First-principles data

Calculations on a C dopant on an As site (C_As) in Li2Ba2SbAs in P-6m2, no. 187 with r2SCAN+rVV10 with HSE06 band edges yield a unpaired electrons (charge +2) of 1, a unpaired electrons (charge 0) of 1 and a unpaired electrons (charge -1) of 0.00. With r2SCAN with HSE06 band edges, we obtain for Na vacancy in KNaLaNbO5 in P4/nmm a unpaired electrons (charge +3) of 2, a unpaired electrons (charge +2) of 1, a unpaired electrons (charge +1) of 0.00, a unpaired electrons (charge 0) of 1 and a unpaired electrons (charge -1) of 0.00. Calculations on a Zr vacancy defect (Vac_Zr) in ZnZrNb2O8 in P2, no. 3 with r2SCAN with HSE06 band edges (remark: further charges may be stable) yield a unpaired electrons (charge +2) of 0.00, a unpaired electrons (charge 0) of 2 and a unpaired electrons (charge -4) of 0.00. With r2SCAN with HSE06 band edges, we obtain for interstitial B in K3B6O10Br in R3m a unpaired electrons (charge +3) of 0.00, a unpaired electrons (charge +1) of 0.00, a unpaired electrons (charge 0) of 1, a unpaired electrons (charge -1) of 0.00 and a unpaired electrons (charge -2) of 1. With r2SCAN with HSE06 band edges, we obtain for Eu on In's site in In3GaP4 in P-43m a unpaired electrons (charge 0) of 6 and a unpaired electrons (charge -1) of 7. With r2SCAN with HSE06 band edges, we obtain for a La vacancy defect (Vac_La) in perovskite LaYO3 (remark: further charges may be stable) a unpaired electrons (charge +2) of 1, a unpaired electrons (charge +1) of 0.00, a unpaired electrons (charge -1) of 0.00, a unpaired electrons (charge -2) of 1 and a unpaired electrons (charge -3) of 0.00. Calculations on a Mg vacancy defect (Vac_Mg) in CaAl2Si2-type BaMg2As2 with r2SCAN+rVV10 with HSE06 band edges yield a unpaired electrons (charge -1) of 1 and a unpaired electrons (charge -2) of 0.00. With r2SCAN+rVV10 with HSE06 band edges, we obtain for a Cu interstitial (Cu_i) in sulvanite-type Cu3VTe4 a unpaired electrons (charge +1) of 0.00 and a unpaired electrons (charge 0) of 1. Calculations on a Ga vacancy defect (Vac_Ga) in Ca6GaN5 in P63/mcm, no. 193 with r2SCAN with HSE06 band edges yield a unpaired electrons (charge +3) of 0.00 and a unpaired electrons (charge +2) of 1. Calculations on Pt on Sn's site in Ca2PtSnO6 in P21/c with r2SCAN with HSE06 band edges yield a unpaired electrons (charge +1) of 1, a unpaired electrons (charge 0) of 0.00, a unpaired electrons (charge -1) of 1 and a unpaired electrons (charge -2) of 2. Calculations on interstitial S in RbYS2 in R-3m with r2SCAN+rVV10 with HSE06 band edges yield a unpaired electrons (charge +2) of 0.00, a unpaired electrons (charge +1) of 1, a unpaired electrons (charge 0) of 0.00 and a unpaired electrons (charge -2) of 0.00. Calculations on F on O's site in orthorhombic CaZrO3 in Pnma (site 8d at 0.2 0.56 0.7) with r2SCAN with HSE06 band edges (remark: further charges may be stable) yield a unpaired electrons (charge +1) of 0.00 and a unpaired electrons (charge 0) of 1. With r2SCAN with HSE06 band edges, we obtain for the Ag interstitial (Ag_i) in tetragonal ZrO2 (remark: further charges may be stable) a unpaired electrons (charge +3) of 0.00, a unpaired electrons (charge +2) of 1, a unpaired electrons (charge +1) of 0.00 and a unpaired electrons (charge -1) of 0.00. With r2SCAN with HSE06 band edges, we obtain for B vacancy in Al4B6O15 in R3 (site 9b at 0.18 0.04 0.31) a unpaired electrons (charge +2) of 1, a unpaired electrons (charge +1) of 0.00, a unpaired electrons (charge 0) of 1, a unpaired electrons (charge -1) of 0.00, a unpaired electrons (charge -2) of 1 and a unpaired electrons (charge -3) of 0.00. With r2SCAN with HSE06 band edges, we obtain for a Si vacancy defect (Vac_Si) in LaSi2P6 in Cmc21, no. 36 (Wyckoff site 8b, x = 0.17, y = 0.18, z = 0.19) a unpaired electrons (charge +1) of 1, a unpaired electrons (charge 0) of 0.00 and a unpaired electrons (charge -2) of 0.00. Calculations on a Br dopant on a Se site (Br_Se) in GaSe in P-6m2, no. 187 (2g (0, 0, 0.35)) with r2SCAN+rVV10 with HSE06 band edges yield a unpaired electrons (charge +1) of 0.00, a unpaired electrons (charge 0) of 1 and a unpaired electrons (charge -1) of 0.00. Calculations on a Zr dopant on a La site (Zr_La) in LaPdSbO6 in P312, no. 149 with r2SCAN with HSE06 band edges (remark: further charges may be stable) yield a unpaired electrons (charge +1) of 0.00 and a unpaired electrons (charge 0) of 1. Calculations on an As vacancy defect (Vac_As) in BeCdSn2As4 in I-4, no. 82 with r2SCAN+rVV10 with HSE06 band edges (remark: further charges may be stable) yield a unpaired electrons (charge 0) of 1 and a unpaired electrons (charge -1) of 0.00. With r2SCAN with HSE06 band edges, we obtain for a Mg vacancy defect (Vac_Mg) in MgAs2 in I4122, no. 98 (remark: further charges may be stable) a unpaired electrons (charge +2) of 0.00, a unpaired electrons (charge 0) of 0.00, a unpaired electrons (charge -1) of 1 and a unpaired electrons (charge -2) of 0.00. Calculations on an Ag-on-Zn antisite (Ag_Zn) in Ag2ZnSnS4 in I-42m, no. 121 with r2SCAN with HSE06 band edges (remark: further charges may be stable) yield a unpaired electrons (charge 0) of 1 and a unpaired electrons (charge -1) of 0.00. With r2SCAN with HSE06 band edges, we obtain for an Ag vacancy defect (Vac_Ag) in Ag3BiO3 in I41, no. 80 (Wyckoff site 8b, x = 0.03, y = 0.59, z = 0.12) (remark: further charges may be stable) a unpaired electrons (charge 0) of 1 and a unpaired electrons (charge -1) of 0.00. With r2SCAN with HSE06 band edges, we obtain for B on Si's site in K6Si2O7 in P21/c a unpaired electrons (charge 0) of 1 and a unpaired electrons (charge -1) of 0.00. With r2SCAN+rVV10 with HSE06 band edges, we obtain for Al on Si's site in Ba2SiSe4 in P21/m (remark: further charges may be stable) a unpaired electrons (charge 0) of 1 and a unpaired electrons (charge -1) of 0.00. With r2SCAN with HSE06 band edges, we obtain for a Li dopant on a Ca site (Li_Ca) in SrCa2O3 in P-3m1, no. 164 (remark: further charges may be stable) a unpaired electrons (charge 0) of 1 and a unpaired electrons (charge -1) of 0.00.